First-principles data

We ran SevenNet-l3i5 (machine-learned potential) on neutral H(i) in Zn4S3O [P-43m] (32 atoms per supercell, pure elements as reference) and found that its defect formation enthalpy ΔHf is 0.2 eV. We ran r2SCAN on neutral V(Mg) (next to 3 Ge and 9 Mg) in Mg5Ge [R32] (supercell of 24 atoms, under magnesium-rich conditions) (remark: doubtful: it includes the strain energy of another functional's geometry) and found that its defect formation enthalpy ΔHf is 0.3 eV. When neutral Ga(Al) in CuAu-ordered Ga0.5Al0.5N (32 atoms per supercell, pure elements as reference) is calculated with MACE-MPA-0 (machine-learned potential), the defect formation enthalpy ΔHf is 1.9 eV. We ran LDA on neutral H(i) in Bi2Ru2O7 [I4_1/amd] (44 atoms per supercell, pure elements as reference) (remark: doubtful) and found that its defect formation enthalpy ΔHf is 0.3 eV. When a neutral C-on-Si antisite (site 7 of 7) in CSi7 [P1] (under -0.75% of biaxial strain in the (001) plane (on the ordered crystal's own axes), 32-atom cell, C-rich) is calculated with r2SCAN (remark: doubtful: it includes the strain energy of another functional's geometry), the defect formation enthalpy ΔHf is 1.4 eV. When a neutral Te vacancy in LiSbTe2 [P-3m1] (36-atom cell, from the pure elements) is calculated with r2SCAN (remark: doubtful: it includes the strain energy of another functional's geometry), the defect formation enthalpy ΔHf is 1.7 eV. When a neutral Cl interstitial in rock-salt AgCl [Fm-3m] (32-atom cell, Ag-rich) is calculated with PBEsol, the defect formation enthalpy ΔHf is 1.4 eV. When neutral V(O) (4-fold site) in ordered Hf0.75Ti0.25O2 [P-43m] (24 atoms per supercell, pure elements as reference) is calculated with PBEsol, the defect formation enthalpy ΔHf is 5.9 eV. When a neutral Ge-on-Si antisite in GeSiO4 [C2221] (24-atom cell, from the pure elements) is calculated with PBEsol, the defect formation enthalpy ΔHf is 3.6 eV. We ran PET-OMAD-S (machine-learned potential) on neutral V(B) in BAlAsSb [Pmm2] (32 atoms per supercell, pure elements as reference) and found that its defect formation enthalpy ΔHf is -0.5 eV. When neutral V(O) (next to 6 Mg) in ordered Mg0.6Zn0.4O [R-3m] (40 atoms per supercell, pure elements as reference) is calculated with MACE-MPA-0 (machine-learned potential), the defect formation enthalpy ΔHf is 7.1 eV. We ran PBE+D3(BJ) on neutral V(Ti) in 1T-TiS2 [P-3m1] (+1.5% biaxial (0001) strain, 27-atom supercell, S-rich conditions) and found that its defect formation enthalpy ΔHf is 3.3 eV. When neutral V(Sr) in SrSnO3 [Imma] (30 atoms per supercell, pure elements as reference) is calculated with SevenNet-0 (machine-learned potential), the defect formation enthalpy ΔHf is 8.4 eV. When neutral V(In) in CuAgIn2S4 [P-4m2] (32 atoms per supercell, pure elements as reference) is calculated with PBEsol, the defect formation enthalpy ΔHf is 3.3 eV. When neutral H(i) in IrCo2 [P-3m1] (supercell of 27 atoms, under iridium-rich conditions) is calculated with MACE-MPA-0 (machine-learned potential) (remark: not the ground state), the defect formation enthalpy ΔHf is -0.2 eV. We ran PBEsol on neutral Si(i) in ordered Ge1.5Si1.5N4 [R3] (28 atoms per supercell, pure elements as reference) (remark: doubtful: it includes the strain energy of another functional's geometry) and found that its defect formation enthalpy ΔHf is 7.2 eV.